Calculated properties

gaseous Ta(NH2)2, name: diamidotantalum | PBE0-D3(BJ)//ωB97X-D3(BJ) (remark: not checked against measurements) | vertical IE 6.42 eV | E(neutral) − E(anion) with both at the neutral equilibrium geometry 0.19 eV | adiabatic electron affinity E$_{ea}$ 0.26 eV | VDE of the anion 0.39 eV
Ni(C$_{2}$H$_{5}$)Cl(ads) → NiCl(ads) + C$_{2}$H$_{5}$(ads) on Ni(111) | optB88-vdW//rev-vdW-DF2 (remark: this method puts whole depositions too far uphill) | energy change of the surface reaction, each species adsorbed on its own 0.36 eV
a fault with a vector of about [0.32 -0.5 0.18], which began as the Al-rich antiphase boundary on (1 0 1) with displacement vector 1/2[1 -1 0] in L12 Al3Sc | r2SCAN + Landauer transport (remark: this method missed its lab check on pure metals' clean boundaries; it slid to another displacement vector as it relaxed) | AR 0.755 fΩ m² | mean probability of electron backscattering at the interface 30.2 % | ballistic Landauer conductance per unit area 0.3998 ×10¹⁵ S/m²
Si–H bond cleavage in SiHF$_{2}$-H by F⁻ in aqueous solution, 3 further explicit waters, etchant at 1 mol/L, associative path | DLPNO-CCSD(T)/CBS//B3LYP-D4 plus ωB97M-V/SMD solvation (remark: this method missed its lab check) | Gibbs energy change ΔG for forming the prereaction complex from the separated reactants at 25 °C 28.4 kJ mol⁻¹ | ΔG(separated reactants → intermediate adduct) at 25 °C -14.8 kJ mol⁻¹ | Gibbs energy of the second transition state relative to the separated reactants (Si-O forms, Si-H breaks and 3 H transfers, 25 °C) 92.0 kJ/mol | product-complex free energy at 25 °C, referenced to the free reactants -110.2 kJ mol⁻¹
gaseous GaMe(SiMe3), name: methyl(trimethylsilyl)gallium | ωB97M-V//ωB97X-D3(BJ) | ΔE for cation relaxation from the neutral equilibrium structure -0.97 eV | E(anion//anion) − E(anion//neutral) -0.52 eV
cyclo-CCHCHCHCH_ads at the Cu(111) surface | rev-vdW-DF2 (remark: this method missed its lab check) | formation energy relative to CH$_{4}$(g) and H$_{2}$(g) 6.57 eV
gaseous GaCl2I⁺, doublet, cation of: dichloroiodogallium | ωB97X-D3(BJ) | Hirshfeld charge of the gallium atom 0.58 e | charge on each chlorine atom by Hirshfeld partitioning -0.05 e | Hirshfeld charge of the iodine atom 0.52 e | Hirshfeld atomic spin population of gallium 0.02 | Hirshfeld spin population per Cl atom 0.01 | Hirshfeld atomic spin population of iodine 0.96
Si$_{2}$N$_{2}$O (#36), O$_{N}$–F$_{O}$ center, charge -2, atom: F with 1 Si at 1.81 Å, part of the defect | r2SCAN ΔSCF (remark: such values missed their lab check, which had only other elements) | F 1s core-level binding energy shift relative to substitutional F on the O site in charge state +1 -6.57 eV | F 1s initial-state CLS vs. F_O (q = +1) -6.09 eV | core-hole screening contribution to the F 1s binding-energy shift with respect to substitutional F_O with charge +1 -0.48 eV